DFT results

We ran rev-vdW-DF2 on the bond-breaking step that turns adsorbed RuH(PF3)3 into adsorbed Ru(PF3)3 plus hydrogen adatom on Al/Ru-terminated RuAl(110) (remark: this method missed its lab check; the saddle has no imaginary mode on a rigid slab) and found that its Ea from the adsorbed reactant is 0.01 eV.
When the elementary step SiHCl3* → SiHCl2* + Cl* on CoSi2(111) (Si termination) with N,N'-diisopropylacetamidinate pre-adsorbed at 1.3 per nm² (1.49 nm² cell, iPr-amd: N,N'-diisopropylacetamidinate) is calculated with r²SCAN+rVV10//rev-vdW-DF2 (remark: the same calculation in rev-vdW-DF2 missed its lab check on clean surfaces' barriers), the Ea from the adsorbed reactant is 0.97 eV, the Ea,rev (from separately adsorbed products) is 2.24 eV and the ETS − E(gas-phase reactant) is 0.55 eV.
We ran r²SCAN+rVV10//rev-vdW-DF2 on RuCl2(CO)3(a) → RuCl(CO)3(a) + Cl(a) on the Ru(0001) surface with a preadsorbed silicon density of 11.8 atoms/nm² (A = 1.02 nm²) (remark: the same calculation in rev-vdW-DF2 missed its lab check on clean surfaces' barriers; the surface itself rearranges; an adsorbed state may be short-lived; it may split as it lands; the layer has a lower arrangement that the search missed; an earlier saddle may be higher) and found that its Ea from the adsorbed reactant is 0.09 eV.
We ran rev-vdW-DF2 on the reaction MoBr4* → MoBr3* + Br* on Mo(110) precovered with 14.3 Al per nm² (1.12 nm² cell) (remark: this method missed its lab check on clean surfaces' barriers; it may split as it lands) and found that its Ea from the adsorbed reactant is 0.19 eV.